HSE06 hybrid DFT run on near-interface O vacancy with N incorporated in an amorphous Al2O3/bixbyite In2O3(001) stack, located in bixbyite-type In2O3 at a distance of 4.7 Å from interface 1 (remark: one site in one model; not checked against measurements) finished: ΔE_pass (vs. molecular N2, E_F at bixbyite In2O3 midgap, negative if exothermic) = 3.13 eV, passivation reaction energy (negative if exothermic) from NH3, releasing 3/2 H2 (Fermi level at mid-gap of bixbyite In2O3) = 4.25 eV